## MgRh6Cu (C2/m)
r²SCAN results
formation energy: -0.1 eV per atom

## Sr3YS4 (No. 65)
r²SCAN+rVV10 results
formation energy: -2.4 eV per atom

## Ba3InBi (No. 12)
r²SCAN+rVV10 results
permittivity at 633 nm (ε1): 3.1
permittivity at 633 nm (ε2): 11

## BaSr2Ag2Sn2 (No. 166)
r²SCAN results
bulk modulus: 32 GPa

## Y4Pt3Zn (No. 25)
r²SCAN results
reflectance (450 nm): 46 %
reflectance (550 nm): 42 %
reflectance (633 nm): 52 %
reflectance (650 nm): 56 %

## TiIrPd (Cmcm)
r²SCAN results
mean Bader charge (Ti): 1.57 e
mean Bader charge (Ir): -1.09 e
mean Bader charge (Pd): -0.48 e

## Cu4AuGa (No. 59)
r²SCAN results
interband ε2 (3 eV): 9.4
interband ε2 (5 eV): 5.9

## Ga3O3N (P1)
r²SCAN shifted to the HSE06 gap results
refractive index at long wavelengths: 1.86
electronic permittivity: 3.47
refractive index at 589 nm: 1.91
birefringence at long wavelengths: 0.013
birefringence at 589 nm: 0.016
onset of direct absorption at 1 per μm: 2.88 eV